| crystal | case | method | remark | D_0 [eV] |
|---|---|---|---|---|
| the gas-phase dissociation CrOF2 → CrF2 + O | - | B2GP-PLYP-D3(BJ)//ωB97X-D3(BJ) | not checked against measurements; spin-contaminated | 4.63 |
| gas-phase dissociation GeCl3(StBu) → GeCl2(StBu) + Cl | - | ωB97M-V//ωB97X-D3(BJ) | not checked against measurements | 3.78 |
| the gas-phase dissociation FeCp(SiH3)(CO) → FeCp(SiH3) + CO | - | PBE0-D3(BJ)//ωB97X-D3(BJ) | not checked against measurements | 1.05 |
| gas-phase dissociation GeH2(SMe2) → GeH2 + Me2S | - | CCSD(T)//ωB97X-D3(BJ) | not checked against measurements | 0.95 |
| the gas-phase dissociation GaCl(OH)2 → Ga(OH)2 + Cl | - | ωB97M-V//ωB97X-D3(BJ) | not checked against measurements | 4.26 |
| the gas-phase dissociation TaH2Cl2 → TaH2Cl + Cl | - | B2GP-PLYP-D3(BJ)//ωB97X-D3(BJ) | not checked against measurements | 5.08 |
| gas-phase dissociation Ru(C2Me2)(CO)3 → Ru(C2Me2)(CO)2 + CO | C2Me2: 2-butyne | PBE0-D3(BJ)//ωB97X-D3(BJ) | not checked against measurements | 1.60 |
| gas-phase dissociation GeF4(PMe3) → GeF4 + PMe3 | - | B2GP-PLYP-D3(BJ)//ωB97X-D3(BJ) | not checked against measurements | 0.88 |
| reaction MnH(CO)4(g) → MnH(CO)3(g) + CO(g) | - | r²SCAN-D4//ωB97X-D3(BJ) | not checked against measurements; the double hybrid and the other functionals disagree; a ground state's spin is unsure | 1.91 |
| Br atom loss from gaseous TiBr4 to form TiBr3 | - | CCSD(T)//ωB97X-D3(BJ) | not checked against measurements; some of this molecule's thresholds have a large triples correction | 3.35 |
| gas-phase dissociation Rh(dmae) → Rh + dmae | dmae: 2-dimethylaminoethoxo | r²SCAN-D4//ωB97X-D3(BJ) | not checked against measurements; a ground state's spin is unsure; an atom's spin-orbit lowering may be too small | 3.06 |
| reaction ZrF4(PH3)(g) → ZrF4(g) + PH3(g) | - | ωB97M-V//ωB97X-D3(BJ) | not checked against measurements | 0.35 |
| gas-phase dissociation GaCpMe2 → GaCpMe + CH3 | - | B2GP-PLYP-D3(BJ)//ωB97X-D3(BJ) | not checked against measurements | 3.11 |
| reaction AlH2(CF3)(g) → AlH2(g) + CF3(g) | - | B2GP-PLYP-D3(BJ)//ωB97X-D3(BJ) | not checked against measurements | 3.33 |
| gas-phase dissociation InCl2(dmp) → InCl2 + dmp | dmp: 3-dimethylaminopropyl | ωB97M-V//ωB97X-D3(BJ) | not checked against measurements | 3.59 |
| the gas-phase dissociation SbH2(OEt) → SbH(OEt) + H | - | PBE0-D3(BJ)//ωB97X-D3(BJ) | not checked against measurements | 2.65 |
| gas-phase dissociation MoO2Cl(NEtMe) → MoO2(NEtMe) + Cl | - | PBE0-D3(BJ)//ωB97X-D3(BJ) | not checked against measurements | 4.33 |
| the gas-phase dissociation AlF3(SMe2) → AlF3 + Me2S | - | CCSD(T)//ωB97X-D3(BJ) | not checked against measurements | 1.25 |
| H atom loss from gaseous AlH3(PH3) to form AlH2(PH3) | - | CCSD(T)//ωB97X-D3(BJ) | not checked against measurements | 3.58 |
| gas-phase dissociation Htriaz → (CH3)2CHNN + NHiPr | parent molecule: 1,3-diisopropyltriazene | r²SCAN-D4//ωB97X-D3(BJ) | not checked against measurements | 1.82 |
| Br atom loss from gaseous NiBr(NH2) to form Ni(NH2) | - | B2GP-PLYP-D3(BJ)//ωB97X-D3(BJ) | not checked against measurements; spin-contaminated; an electronic state is unsure | 4.10 |
| reaction SiCl(NH2)(g) → SiCl(g) + NH2(g) | - | PBE0-D3(BJ)//ωB97X-D3(BJ) | not checked against measurements | 4.38 |
| the gas-phase dissociation WHCl5 → WHCl4 + Cl | - | PBE0-D3(BJ)//ωB97X-D3(BJ) | not checked against measurements | 2.25 |
| gas-phase dissociation Hf(vinyl)(OMe)3 → Hf(OMe)3 + C2H3 | - | ωB97M-V//ωB97X-D3(BJ) | not checked against measurements | 3.78 |